Simulation summary

Q: What does PBEsol ΔSCF on r²SCAN+rVV10 geometries give for a surface Ru atom (bonded to 9 Ru, and to C of the adsorbate; 1.2 Å below the adsorbate-free surface's top heavy atom) beside intact adsorbed Pt(MeCp)Me3 on Ru(0001) with a quarter monolayer of atomic oxygen adsorbed at hcp hollows in a (2×2) arrangement (surface coverage 0.99 nm⁻²) (remark: its lab check passed, but had no case like this; partly dissociated, with a bond stretched by over 18%)?
A: The core-level Ru 3d5/2 binding energy (from the Fermi level, calibrated to one measured line) is 279.63 eV and the core-level Ru 3d5/2 binding-energy shift (relative to the substrate's own line) is -0.37 eV.